Calculated properties

r2SCAN run on amorphous Si54Y40B6 oxynitride with 35% N (remark: a learned potential made the glass) finished: static dielectric constant = 11.5
r2SCAN run on amorphous Ta2O5–TiO2–PbO (33.3 mol% Ta2O5, 50.7 mol% TiO2, 16 mol% PbO) (remark: a learned potential made the glass) finished: static dielectric constant = 22.4